First-principles data

hexagonal wurtzite ZnO with 8.33% anion-site Se doping, stress-free, Zn48O44Se4 cell, single domain by DFT (PBEsol) (remark: not checked against measurements) → piezoelectric constant e33 1.22 C/m², piezoelectric constant e31 -0.56 C/m², piezoelectric constant e15 -0.45 C/m², piezoelectric constant e31,f of a clamped film -1.15 C/m²
gas-phase dissociative ionization e⁻ + ZrH(NHMe)3 → ZrH(NHMe)2 + NHMe⁺ (rearranged) + 2 e⁻ by PBE0-D3(BJ)//ωB97X-D3(BJ) (remark: not checked against measurements) → thermochemical threshold energy at 0 K 10.05 eV
two H trapped at one O vacancy in amorphous In–Ga–Zn–O with an In:Ga:Zn cation ratio of 5:1:6, mean over sites, Fermi level at the conduction band minimum, against ½O2 and ½H2 by HISS (remark: a learned potential made the glass; not checked against measurements) → formation energy (charge +2) 2.62 eV
CH2C adsorbed on Ni-terminated δ-Ni2Si(100) (axes b < a < c) by r2SCAN+rVV10//rev-vdW-DF2 (remark: the same calculation in rev-vdW-DF2 missed its lab check) → formation energy (against CH4(g) and H2(g)) 2.48 eV
atomic H on CH3-precovered Ir(111) (7.8 CH3/nm²), 1.03 nm² cell by r2SCAN+rVV10//rev-vdW-DF2 (remark: the same calculation in rev-vdW-DF2 missed its lab check on clean surfaces) → formation energy (against H2(g)) -0.40 eV, change in adsorption energy from the clean surface (positive if weaker) 0.22 eV
MoSi2 (moly disilicide) [I4/mmm, #139], C11b structure, in tension along [100], other stresses relaxed by r2SCAN meta-GGA → strain energy (at 1% tensile strain) 1.6 meV/atom, strain energy (at 2.5% tensile strain) 9.6 meV/atom, strain energy (at 5% tensile strain) 36.8 meV/atom, strain energy (at 7.5% tensile strain) 79.3 meV/atom, strain energy (at 10% tensile strain) 134.6 meV/atom, strain energy (at 12.5% tensile strain) 200.7 meV/atom
gas-phase reaction AlH(CH3)Br → AlHBr + CH3 by r2SCAN-D4//PBE0-D3(BJ) (remark: not checked against measurements) → reaction enthalpy at 298 K 317.2 kJ/mol
gas-phase reaction Sb(vinyl)3 → SbH(vinyl)2 + C2H2 by transition-state theory on ωB97M(2)//PBE0-D3(BJ) (remark: not checked against measurements) → log10 of the high-pressure rate constant in s⁻¹ (200 °C) -21.0, log10 of the high-pressure rate constant in s⁻¹ (300 °C) -14.9, log10 of the high-pressure rate constant in s⁻¹ (400 °C) -10.5
the reaction Ru(CH2CHCHCH2)(CO)3(g) + 4 HCOOH(g) → Ru(s) + 11 CO(g) + 7 H2(g) by rev-vdW-DF2 (remark: this method missed its lab check, putting depositions too far uphill) → electronic reaction energy 12.14 eV, reaction free energy with each gas at 1 bar (200 °C) 1.63 eV, reaction free energy with each gas at 1 bar (300 °C) -0.16 eV, reaction free energy with each gas at 1 bar (400 °C) -1.95 eV
the gas-phase ion-pair formation e⁻ + Si(GeH3)Cl3 → Si(GeH3)Cl2⁺ + Cl⁻ + e⁻ by PBE0-D3(BJ)//ωB97X-D3(BJ) (remark: not checked against measurements) → thermochemical threshold energy at 0 K 8.27 eV
acetone adsorbed on α-quartz SiO2(0001) with 9.7 geminal silanols per nm², coverage 0.70 per nm², intact by HSE06-D3//r2SCAN+rVV10 (remark: the same calculation in r2SCAN+rVV10 missed its lab check) → adsorption energy (negative if bound) -0.56 eV
gas-phase reaction Mg(hfac)2 → Mg(hfac) + hfac, hfac: hexafluoroacetylacetonato by a collision-limit estimate on ωB97M-V//PBE0-D3(BJ) (remark: not checked against measurements) → log10 of an upper bound on the high-pressure rate constant in s⁻¹ (200 °C) -39.6, log10 of an upper bound on the high-pressure rate constant in s⁻¹ (300 °C) -28.9, log10 of an upper bound on the high-pressure rate constant in s⁻¹ (400 °C) -21.3
cleavage of the Si–N bond of the silicon nitride cluster model Si(NH2)2F-NH2 by H3PO4 in aqueous solution, 3 further explicit waters, etchant at 1 mol/L, associative path by LC-ωPBE-D3(BJ)/SMD//B3LYP-D4 (remark: this method missed its lab check) → Gibbs energy of the third intermediate relative to the separated reactants (adduct, 25 °C) -58.6 kJ/mol, Gibbs energy of the fourth intermediate relative to the separated reactants (adduct, 25 °C) -88.2 kJ/mol, Gibbs energy of the fifth transition state relative to the separated reactants (3 H transfers, 25 °C) -83.8 kJ/mol, Gibbs energy of the fifth intermediate relative to the separated reactants (adduct, 25 °C) -130.0 kJ/mol, Gibbs energy of the sixth transition state relative to the separated reactants (Si-N breaks, 25 °C) -80.3 kJ/mol, Gibbs energy of the product complex relative to the separated reactants (25 °C) -120.6 kJ/mol
HfO2 [Pca21], vacancy of O, on the O site with 4 Hf neighbours at a mean 2.18 Å, net spin 0 μB at charge 0 and 1 μB at charge -1 by r2SCAN + one-dimensional multiphonon theory with HSE06 coupling (remark: from an extrapolated curve; such values missed their lab check badly, and real capture can be far faster) → direct multiphonon capture cross-section at 300 K (electron capture at charge 0) 4.4e-15 cm²
gaseous Mo(C2Me2)(CO)4, name: (2-butyne)tetracarbonylmolybdenum by ωB97X-D3(BJ) → shortest Mo-C distance (center to ligand) 1.999 Å, longest Mo-C distance (center to ligand) 2.099 Å, smallest C-Mo-C angle 85 degrees, largest C-Mo-C angle 166 degrees, smallest C-Mo-C2Me2 angle 97 degrees, largest C-Mo-C2Me2 angle 131 degrees
H–Si(100)(2×1) with one Si–H bond per dimer atom, surface Si atom (bonded to 3 Si; 2.7 Å below the adsorbate-free surface's top heavy atom; one of 2 alike) beside intact adsorbed CH2, coverage 0.85 per nm² by r2SCAN ΔSCF on r2SCAN+rVV10 geometries (remark: at best metastable, as a reacted form is lower; a bond of the surface opens) → initial-state part of the Si 2p3/2 shift (relative to the substrate's own line) 0.06 eV